Calculated properties

According to r²SCAN+rVV10, triclinic CaCuInTe3 (P1, no. 1) has a formation energy per atom of -0.74 eV per atom.
At the DFT-r2SCAN level, orthorhombic Pr3Mg4Tl4 (Immm, no. 71) shows a formation energy per atom of -0.42 eV per atom.
At the DFT-r2SCAN level, orthorhombic BaPdAs2 (Cmcm, no. 63) shows a formation energy per atom of -0.93 eV per atom.
According to DFT-r2SCAN, orthorhombic Tm3Ni2Ga9 (Immm, no. 71) has a formation energy per atom of -0.60 eV per atom.